DFT (r2SCAN) gives Nb3V3IrAu [R3] an aggregate shear-wave velocity V_S of 2.916 km s⁻¹ and an elastic-constant Debye temperature T_D of 388.5 K.